Computed values

* monoclinic ZrO2 (P21/c), S on O's site, charge +3, spin 1/2, on the O site with 3 Zr at a mean 2.09 Å, about C1 symmetry, nucleus: O with 3 Zr at 2.06 to 2.17 Å, 2.54 Å from the atom with the most spin: r²SCAN on HSE06 geometries (remark: this charge is never the stable one; in a test radical the isotropic part was over 25% off the all-electron value) ¹⁷O Fermi contact term -20.7 MHz, ¹⁷O anisotropic hfi parameter (A∥ − a)/2 -15.4 MHz